First-principles data

crystal  space group  method  density of electronic states at εF [per eV per atom]
ScCo2P2  P4/nmm, no. 129  DFT-r2SCAN  0.45
Ba2CaIr4Ge4  Cmcm, no. 63  DFT-r2SCAN  0.46